DFT results

At the r²SCAN+rVV10 level, the (100) YSc2Te4 surface [C2/m, monoclinic] (top layer half a plane of Y, then Te) shows a surface formation energy of 0.86 J m-2. At the r²SCAN+U level, the (010) Sr2Mn2O5 surface [Pbam, orthorhombic] (top layer half a plane of O, then O and Mn) shows a surface formation energy of 1.19 J m-2. According to r2SCAN, the (100) Ba7In2Se6F8 surface [C2/m, monoclinic] (top layer Se, then Se, BaIn, Ba, F, F and Se) has a surface formation energy of 0.41 J m-2. According to r²SCAN+U, the (001) surface of CoB4O7 [Cmcm] (ending in half a plane of O over half a plane of B, half a plane of O and CoB2O3) has a surface formation energy of 1.01 J m-2. In experiments on Cu (Fm-3m), the mean surface energy is 1.725 J/m² (crystal-vapour). At the r2SCAN level, the (0001) 9R copper surface (top layer Cu, then Cu) shows a surface formation energy of 1.55 J m-2. According to r²SCAN+rVV10, the (10-11) TlBi2 surface [P6/mmm, hexagonal] (top layer Bi, then Tl) has a surface formation energy of 0.45 J m-2. At the r²SCAN+rVV10 level, the (10-1) C12H14N2NiO4 surface [C2/c, monoclinic] (top layer half a plane of H, then 0.5 H (out of C2H), half a plane of H, half a plane of N, half a plane of C, half a plane of CH, half a plane of H, half a plane of H, H, H, half a plane of CH, half a plane of C, half a plane of N, half a plane of H, C2H0.5 (out of C2H), O, half a plane of H and O) shows a surface formation energy of 0.28 J m-2. According to r2SCAN, the (310) sillenite-type Bi12GeO20 surface (top layer Bi (out of Bi2O3), then half a plane of O, 3 O, half a plane of O, O, BiO3 (out of Bi2O3) and BiO) has a surface formation energy of 0.57 J m-2.